Simulation summary

| compound | symmetry | system | functional | remark | result |
|---|---|---|---|---|---|
| O6SnTi2 | C2 | (001) plane strained biaxially by -1% | r2SCAN | - | mean electron effective mass 1.87 m_e |
| ZrNi | P-6m2 | at 7.5 GPa | MS2 | - | density of states within about 0.2 eV of the Fermi level 0.571 states/eV per atom |
| Pt2Se6V | P-3m1 | - | LDA | - | density of states within about 0.2 eV of the Fermi level 0.399 states/eV per atom; spin polarisation near the Fermi level 68.61 %; largest spin moment on one atom 1.323 μB |
| O6PbSnTi2 | R-3 | - | PBE | without LO-TO splitting | highest zone-center phonon frequency 631 cm-1 |
| InO3Sc | R3c | - | SCAN | - | calculated smallest direct gap 3.397 eV |
| Ti2CdP2 | P4mm | at 10 GPa | revPBE | - | density of states within about 0.2 eV of the Fermi level 0.865 states/eV per atom |
| MoO6Pb2Ti | P4/mmm | - | PBEsol | - | volume 12.3 Å³/atom |
| Sb2Se3 | Pnma | +0.75% biaxial strain in the (100) plane | PET-MAD-S 1.6+D3(BJ) (machine-learned potential) | - | energy relative to the unstrained cell 0.541 meV/atom; mean in-plane stress, positive in tension 0.415 GPa |